Calculated properties

## praseodymium oxytelluride (space group I4/mmm), (1 0 0)-oriented surface, 5.9 Å thin film
PBEsol+SOC results
surface energy σ: 1.13 J/m2

## Re3P4 (space group P-1), rhenium-site tungsten (11-fold site), 1/15 substitution
DFT-r2SCAN results
N(E) within ~0.4 eV of EF: 0.385 states/eV per atom

## InHfMg2 (space group P4/mmm), hafnium-site tungsten, 1/8 substitution
DFT-PBEsol results
energy of substitution: 2.12 eV

## chalcopyrite SnCdSb2
DFT-PBEsol results
formation energy: 0.01 eV/atom

## Ti3Pt (space group Pm-3n), Cd substituting for Ti, 16.7% Cd
PBEsol+DMFT results
highest long-lived on-site d-electron moment in the paramagnetic (PM) phase: 0.319 μB
max. d-shell μ_inst: 1.669 μB

## Hf3Rh2PdAl3 (space group P-62m), (10-10) surface, 18.5 Å film
PET-OMat-S (machine-learned potential) results
surface energy σ: 1.85 J/m2

## MgBaAsH (space group P3m1)
DFT-HSE06 results
theoretical band gap Eg: 2.45 eV

## Ag3Pt (space group C2/m)
DFT-HSE06 results
remark: doubtful: it includes the strain energy of another functional's geometry
formation energy: -0.02 eV/atom

## LiRbBr2 (space group P4/nmm), (1 0 0)-oriented surface, 10.0 Å thin film
HISS results
theoretical band gap Eg: 5.90 eV

## Ti2ZrGeO8 (space group Cmm2), neutral titanium on the germanium site, 48-atom cell, chemical potentials of the pure elements
optB88-vdW results
remark: doubtful: it includes the strain energy of another functional's geometry
E_form: -4.81 eV

## Sn2Lu (space group Cmcm), (0 0 1)-oriented surface, 4.3 Å thin film
HSE12 results
theoretical band gap Eg: 0.00 eV

## Rb2TeCl2Br4 (space group I4/m)
DFT-PBEsol results
remark: without LO-TO splitting
highest Γ-point phonon frequency: 256 cm-1

## Hg4Au3AgS4 (space group P-1)
DFT-PBEsol results
formation energy: -0.09 eV/atom

## palladium sulfide (space group P4_2/mmc), (1 0 1)-oriented surface, 15.1 Å thin film
DFT-r2SCAN results
ionization potential (IP): 5.70 eV

## Rh4VMg3 (space group R-3m)
DFT-HSE06 results
theoretical band gap Eg: 0.00 eV

## CdHg2Te3 (space group Pmm2), neutral Hg interstitial, 24-atom cell
CAM-B3LYP results
theoretical maximum gap around the Fermi energy: 2.713 eV
theoretical electronic gap between occupied and empty levels: 2.713 eV

## TiZr4HfN6 (space group P3m1), nitrogen-site oxygen (site 1 of 6), 1/18 substitution
r²SCAN+rVV10 results
energy of substitution: -1.56 eV

## W3MoSe3Te5 (space group P3m1), Nb substituting for W (next to 6 Se), 1 in 9
rVV10 results
remark: doubtful
net magnetic moment of the simulation cell (spin only): 0.248 μB
highest spin magnetic moment among all atomic sites: 0.059 μB

## NiRh2S4 (space group I41/amd), Bi substituting for Ni, 1 in 4
DFT-HSE06 results
N(E) within ~0.4 eV of EF: 0.306 states/eV per atom

## FeUC2 (space group P4/nmm), uranium-site lutetium, 1/8 substitution
DFT-r2SCAN results
N(E) within ~0.4 eV of EF: 0.916 states/eV per atom

## Ca3Hf2TaN6 (space group C2/m)
DFT-PBEsol results
volume per atom: 12.4 Å³/atom

## Sc6TeO12 (space group R-3), (11-20)-oriented surface, 9.2 Å thin film
DFT-PBEsol results
ionization potential (IP): 5.29 eV

## Sn6Ni4Y (space group I-42m)
DFT-r2SCAN results
formation energy: -0.26 eV/atom

## Ba2UCuO6 (space group I4/m)
HSE12s results
theoretical maximum gap around the Fermi energy: 3.637 eV
theoretical electronic gap between occupied and empty levels: 3.637 eV
highest spin magnetic moment among all atomic sites: 0.798 μB